bare (0001) surface of α-Al₂O₃, surface Al atom (bonded to 3 O, and to F of the adsorbate; 0.2 Å above the adsorbate-free surface's top heavy atom) beside intact adsorbed CF4, θ = 0.73 nm⁻²
functional: HSE06 ΔSCF on r2SCAN+rVV10 geometries
remark: its lab check passed, but had no case like this; its calibration, in a metal, may not carry over
Al 2p3/2 core-level binding energy (CLBE, from the surface's pre-adsorption vacuum level, aligned to one measured peak): 79.05 eV

180° domain wall on (010) in polar orthorhombic (Pca21) ZrO₂, with the tetragonal pattern kept and the polar layers in register
functional: PBEsol
remark: not checked against measurements; the cell's two walls differ
σDW: 308.6 mJ/m²
energy barrier for rigid translation of the entire wall by one step, O crossing the cation plane: 435.0 mJ/m²

ScCo₂Si₂ [No. 139], monocrystalline with (001) top facet, current flow along [100], zero surface specularity
functional: r2SCAN + a Boltzmann size-effect model
remark: not checked against measurements; its bulk resistivity comes from a calculation that missed its lab check
line resistivity at 295 K (5 nm CD, aspect ratio 1): 57.9 micro-ohm cm
line resistivity at 295 K (10 nm CD, aspect ratio 1): 38.6 micro-ohm cm
line resistivity at 295 K (20 nm CD, aspect ratio 1): 28.4 micro-ohm cm

amorphous oxide of In and Zn in the atomic ratio 1:1, O atom (bonded to 2 In and 1 Zn; 2.89 Å from the defect) at an O vacancy holding one H (charge +1; as H on metal; the missing O was bonded to 2 In and 1 Zn; nearest metals In at 2.0 Å, Zn at 2.1 Å, In at 2.2 Å, In at 3.1 Å and Zn at 3.7 Å)
functional: HSE06 on r2SCAN geometries
remark: such values missed their lab check; a learned potential made the glass
¹⁷O NMR quadrupolar coupling parameter C_Q: 6.29 MHz